Computed values

PbSn₃Te₂Se₂ (Cmmm)
functional: SG4
remark: doubtful: the cell and its end members may not have kept one structure
E_mix (ref. PbSn₃Te₄ and PbSn₃Se₄, both Cmmm): 41.81 meV atom⁻¹

PbSn₃Te₃Se (Amm2)
functional: MACE-MPA-0 (machine-learned potential)
remark: doubtful: the cell and its end members may not have kept one structure
E_mix (ref. PbSn₃Te₄ and PbSn₃Se₄, both Cmmm): 6.325 meV atom⁻¹